Formula  System  Functional  Remark  Result
(2×1)-reconstructed Si(100) carrying one H on every dimer atom  etch step (*Si)2(*SiH)SiF + HF(g) + H2O(g) → (*Si)(*SiH)SiF2 + *SiH + H2O(g) (HF breaking the Si-Si back bond, with H2O as the proton's relay), 1.18 nm² cell  HSE06-D3(BJ)//r²SCAN+rVV10  r2SCAN+rVV10 missed its lab check on barriers; a higher saddle may lie on the way; the saddle covers only a later part of the step; the saddle covers only part of the step  reverse barrier height referenced to the adsorbed products 1.48 eV
otherwise H-passivated Si(001)-2×1 surface  reaction SiH3* → SiH* + H2(g) (elimination from an adsorbed fragment; the group's H leaves with one of its own H atoms) at the two atoms of one dimer (Ge-SiH3 and Ge-H), 2.36 nm² cell  RPBE//r²SCAN+rVV10  not checked against measurements; other bonds change too  Eb,rev referenced to the adsorbed products 0.29 eV
OH-terminated SiO₂(101) (α-cristobalite, single silanols, 4.9 OH nm⁻²)  etch step (*O)3Ti(OH) + HF(g) + H2O(g) → (*O)3TiF + H2O(g) + H2O(g) (HF replacing OH, with H2O as the proton's relay; Ti in place of the reacting Si atom), 1.63 nm² cell  RPBE//r²SCAN+rVV10  r2SCAN+rVV10 missed its lab check on barriers; a barrierless path may exist; a higher saddle may lie on the way; the saddle covers only a later part of the step; the saddle covers only part of the step  reverse activation barrier with respect to the adsorbed final state 0.34 eV
bare amorphous InGaZnO4  reaction H2 → H* + H* (dissociative adsorption), 1.16 nm² cell  rev-vdW-DF2//r²SCAN+rVV10  r2SCAN+rVV10 missed its lab check on barriers; a product with both H on O may be much lower; one patch of a glass that a learned potential made  reverse activation energy 0.52 eV
oxygen vacancy near the a-HfO₂/a-InGaZn₄O₇ interface  0.9 Å into the amorphous InGaZn4O7 from interface 2, total charge +2, reaction: H in the O vacancy + H on a nearby anion → the vacancy + H2  HISS  one path at one site in one model; the H2 is bound to the site; an end point may not be fully relaxed; the end is hardly a minimum; more than one step, with one saddle converged; no saddle lies above both ends; not checked against measurements  reverse activation energy 0.00 eV
β-Si₃N₄(0001) slab capped with 6.0 NH₂/nm² and 6.0 NH/nm²  etch step (*N)2SiF2 + MeOH(g) → (*N)SiF2(OCH3) + *NH (MeOH breaking the Si-N back bond; once the site has reacted with 1 HF; the site also has a dative bond to *NH2), 1.50 nm² cell  r²SCAN+rVV10  this method missed its lab check on barriers; other bonds change too  reverse activation energy 2.41 eV
W(110) with 0.9×10¹⁴ Br/cm² on its terrace  etch step *WBr + *Br → WBr2(g) (the W is an adatom, and takes Br from the terrace), 1.13 nm² cell  r²SCAN+rVV10  not checked against measurements; a higher saddle may lie on the way  reverse barrier height referenced to the adsorbed products 0.44 eV
H-covered InN(0001)  reaction GaH(g) + H* → GaH2* (insertion in a surface bond) at a surface In atom, H on three top atoms in four, 1.30 nm² cell  HSE06-D3(BJ)//r²SCAN+rVV10  not checked against measurements; its electronic state is in doubt  reverse activation energy 0.03 eV
an O vacancy near the interface of amorphous HfO2 on amorphous In3GaZn2O8  1.2 Å into the amorphous In3GaZn2O8 from interface 1, total charge +2, reaction: H in the O vacancy + H on a nearby anion → the vacancy + H2  hybrid DFT (HSE06)  one path at one site in one model; the H2 is bound to the site; the end is hardly a minimum; not checked against measurements  reverse activation energy 0.03 eV; energy of reaction (final minus initial state) 2.54 eV
α-AlF₃(011̄2) with an added AlF₃ monomer  ligand transfer F* + BCl3 → Cl* + BFCl2, which hands Cl to the added Al atom (originally bonded to 5 F; already with 2 Cl in place of as many F), 1.92 nm² cell  rev-vdW-DF2//r²SCAN+rVV10  r2SCAN+rVV10 missed its lab check on barriers; a higher saddle may lie on the way; other bonds change too; the barrier may be largely the molecule's release from another site  reverse barrier height referenced to the adsorbed products 0.40 eV
clean (101̄0) face of GaN  reaction NH3(g) → NH2* + H* (dissociative adsorption; NH2 goes to the Al atom and H to the N atom) at two bonded surface atoms (bare Al and bare N), 1.32 nm² cell  RPBE//r²SCAN+rVV10  r2SCAN+rVV10 missed its lab check on barriers; a state may be no true minimum  reverse activation energy 1.08 eV
Ru(0001) with 4.0×10¹⁴ Cl/cm² on its terrace  etch step *RuO + *Cl → RuOCl(g) (the Ru is an adatom, and takes Cl from the terrace), 1.01 nm² cell  RPBE//r²SCAN+rVV10  not checked against measurements; a higher saddle may lie on the way; the product is barely a minimum  reverse barrier height referenced to the adsorbed products 0.02 eV
undercoordinated C atom substituting for Si in the topmost layer and bonded only to three C near the boundary between SiO₂ and the polar faces of 4H-SiC (model 4)  0.9 Å into the 4H-SiC from interface 1, the Si face, (0001), of 4H-SiC against SiO2, total charge 0, reaction: C-H → bare C + H on a nearby anion  HISS  one path at one site in one model; the products have a lower arrangement; the same calculation in HSE06 missed its lab check  reverse activation energy 0.12 eV; energy of reaction (final minus initial state) 4.22 eV
an O vacancy near the interface of HfO2/SiO2 on Si(001)  2.6 Å into the amorphous SiO2 from interface 1, the upper (001) face of Si against SiO2, total charge 0, reaction: among the atoms of Si-Si + HF, a step that breaks F-H and forms Hf-O, O-Hf, Si-H and Si-F  RPBE  one path at one site in one model; a more direct path may be much lower; not checked against measurements  reverse activation energy 4.18 eV
otherwise clean GaN(10-10)  reaction CH3* + H* → CH2* + H2(g) (elimination from an adsorbed fragment; the group's H leaves with the other site's H) at two bonded surface atoms (Ga-CH3 and N-H), 1.32 nm² cell  HSE06-D3(BJ)//r²SCAN+rVV10  not checked against measurements; other bonds change too  Eb,rev referenced to the adsorbed products 2.09 eV
a Si dangling bond (backed by two Si and one O) near the interface of SiO2 on Si(001)  1.2 Å into the Si from interface 1, total charge 0, reaction: Si• + NH3 → Si-NH2 + H  RPBE  one path at one site in one model; the released atom ends up bonded, not free; an end point may not be fully relaxed; more than one step, with one saddle converged; the path dips below its end; not checked against measurements  reverse activation energy 0.60 eV